Simulation summary

Task: estimate the HSE06 (relaxed in HSE06) result for N_O in low-density a-InGaZnO₄ (5.53 g/cm³) (O site originally coordinated by Ga (1.83 Å), two Zn (1.98 and 2.49 Å) and In (2.16 Å)) (remark: a learned potential made the glass; not checked against measurements, and a related check on crystals missed; one site in one model).
Answer: E_CBM - E(+1/0) 1.50 eV, E_CBM - E(0/-1) 0.77 eV, E(+1/-1) - E_VBM 1.51 eV, E(+1/0) - E_VBM 1.15 eV and E(0/-1) - E_VBM 1.87 eV

Q: What does HSE06 (relaxed in HSE06) give for fluorine incorporated in place of oxygen in an amorphous In-Ga-O network (In-to-Ga ratio of 1 to 2) (O site originally coordinated by three Ga atoms at 1.87, 1.88 and 2.04 Å) (remark: a learned potential made the glass; not checked against measurements; one site in one model)?
A: The E_CBM - E(+1/-1) is -0.62 eV.